* tetragonal CeGdO2I2 [P4mm]: r2SCAN+rVV10 largest sphere-integrated spin magnetic moment 6.86 μ_B
* tetragonal LaAuZnGa2 [I-4m2]: r2SCAN meta-GGA enthalpy of formation -0.67 eV/atom
* orthorhombic RhPtB [Fdd2]: r2SCAN meta-GGA density of electronic states at ε_F 0.47 per eV per atom
* CsOCN [Ima2]: r2SCAN meta-GGA n(N 2p) per atom summed over filled states 3.9, centre of gravity of the occupied N 2p states with respect to the top of the valence band -1.42 eV
* cubic Pd6Bi2P [Fm-3m]: r2SCAN meta-GGA computed band gap E_g 0.00 eV
* monoclinic Cm3Re2O10 [C2/m]: r2SCAN meta-GGA NN Re–O separation 1.87 Å, nearest-neighbour distance d(Cm–O) 2.33 Å
* rhombohedral Pu2Al3Ge [R-3m]: r2SCAN meta-GGA Pu-projected spin moment magnitude from a calculation with spin-orbit coupling 4.93 μ_B
* CaSc2In3 [P4/mmm]: r2SCAN meta-GGA Sc NQCC (absolute value) 4.73 MHz, highest NQR transition frequency for Sc 1.01 MHz
* rhombohedral Ti3VTe6 [R-3]: r2SCAN+rVV10 NN V–Te separation 2.76 Å, NN Ti–Te separation 2.78 Å
* monoclinic C6H4ClN3O4 [P2_1]: r2SCAN+rVV10 n(N 2p) per atom summed over filled states 2.5, centre of gravity of the occupied N 2p states with respect to the top of the valence band -6.98 eV, n(Cl 3p) per atom summed over filled states 5.0, centre of gravity of the occupied Cl 3p states with respect to the top of the valence band -3.12 eV
* β-Cu5O2(SeO3)2Cl2: r2SCAN meta-GGA electron density-of-states effective mass 7.8 mₑ, conduction-band effective DOS at room temperature 5.5e+20 cm^-3, energy offset of the next same-spin conduction band 0.01 eV, hole effective mass m_p* 15 mₑ, density-of-states mass m_d* for holes 10 mₑ, valence band effective density of states N_v at room temperature 8e+20 cm^-3
* tetragonal ZnAu2GeTe4 [I-42m]: r2SCAN+rVV10 NN Ge–Te separation 2.65 Å, NN Zn–Te separation 2.67 Å, NN Au–Te separation 2.69 Å
* orthorhombic RhCuB [Fdd2]: r2SCAN meta-GGA small-sphere absorption in water over the 400–700 nm range 14 μm²/μm³, small-sphere absorption in water over the 700–1350 nm range 5.6 μm²/μm³
* TiW [P4/nmm]: r2SCAN meta-GGA net spin moment 0.36 Bohr magnetons per atom
* cubic Cs2NaLuI6 [Fm-3m]: r2SCAN+rVV10 E(VB) − E(VB−1) 0.00 eV
* hexagonal Sc3RuIn3Sn2 [P-62m]: r2SCAN meta-GGA density of electronic states at ε_F 0.24 per eV per atom
* Sc3SiC [Pm-3m]: r2SCAN meta-GGA L* value 72, a* 0.00, b* value 4, C* (CIELAB color) 4
* langbeinite-type Cs2Ca2Be3F12: HSE06 hybrid DFT computed direct band gap 9.43 eV, computed band gap including spin-orbit coupling 9.43 eV
* orthorhombic Y2CuSb [Amm2]: r2SCAN meta-GGA bare plasma frequency ω_pl 2.32 eV, root mean square (RMS) electron velocity on the Fermi surface 3.31 ×10⁵ m/s, product of electrical resistivity ρ and carrier mean free path λ 32.7 ×10⁻¹⁶ Ω m², smallest intraband plasma frequency 1.22 eV, maximum plasma frequency 2.76 eV, electrical resistivity times electron mean free path (ρ·λ) for transport along the best axis 22.7 ×10⁻¹⁶ Ω m²
* Sc5GaTe4 [I4/m]: r2SCAN meta-GGA NN Sc–Ga separation 2.67 Å, NN Sc–Te separation 2.92 Å
* antiperovskite Mg3BiN: r2SCAN meta-GGA Pugh's ratio B/G 1.31, longitudinal speed of sound 5.31 km s⁻¹, shear-wave speed c_s 3.27 km s⁻¹, mean sound velocity v_m 3.61 km s⁻¹, Θ_D 418 K, κ_ph,min 1.0 W/m-K
* hexagonal ZrAgSn [P6_3mc]: r2SCAN meta-GGA enthalpy of formation -0.30 eV/atom
* Ag7NbS6 [Pc]: r2SCAN meta-GGA bulk elastic modulus 29 GPa
* sodalite (Na4Al3Si3O12Cl): r2SCAN meta-GGA average Na Bader charge 0.89 e, average Al Bader charge 2.58 e, average Si Bader charge 3.33 e, average O Bader charge -1.70 e, average Cl Bader charge -0.88 e